formula, case, method, remark, result
am-SiO2 with a surface OH concentration of 4.1 per nm², "O atom (in H2HfO2; bonded to H and Hf; one of 2 alike) of the adsorbed product of the step O-H* + O-Hf(OH)3* → (O)2Hf(OH)2* + H2O (earlier: HfCl4 binds at O-H and loses Cl as HCl, then H2O replaces the grafted group's Cl with OH, releasing HCl (three times)), at a coverage of 0.69/nm²", HSE06 ΔSCF on r²SCAN+rVV10 geometries, "its lab check passed, but had no case like this; one small patch, and a learned potential made the glass; the surface is metastable, as it has a lower form; the product may have lower forms", "O 1s core ionization energy (relative to the vacuum level of the surface with no adsorbate, calibrated using one experimental peak) 537.94 eV; O 1s relative binding energy (substrate line set to zero) -0.23 eV"
TiN(111) with a mixed O/OH termination (O:OH = 2:1) filling all sites of the next N layer, "O atom (bonded to C, and to Ti of the surface) of intact adsorbed benzaldehyde, at a coverage of 1.08/nm²", r²SCAN ΔSCF on r²SCAN+rVV10 geometries, "its lab check passed, but had no case like this; an idealized termination; a bond of the surface opens", BE(O 1s) relative to the Fermi edge with single-line experimental calibration 531.14 eV
"bare, unpassivated amorphous Al2O3", "surface O atom (bonded to 3 Al; 3.2 Å below the adsorbate-free surface's top heavy atom) beside reacted H2O (split into OH (on Al) and H (on O)), at a coverage of 0.90/nm²", HSE06 ΔSCF on r²SCAN+rVV10 geometries, "one small patch, and a learned potential made the glass; other products may be lower", "O 1s core ionization energy (relative to the vacuum level of the surface with no adsorbate, calibrated using one experimental peak) 537.03 eV; O 1s relative binding energy (substrate line set to zero) 0.21 eV"
"clean (010) face of orthorhombic NiSi (Pnma, shortest axis b)", "O atom (bonded to 2 Si of the surface; one of 2 alike) of reacted O2 (split into 2 × O (on Si)), at a coverage of 0.89/nm²", PBEsol ΔSCF on r²SCAN+rVV10 geometries, "its lab check passed, but had no case like this; the thin slab distorts; the surface is metastable, as it has a lower form; other products may be lower", BE(O 1s) relative to the Fermi edge with single-line experimental calibration 530.55 eV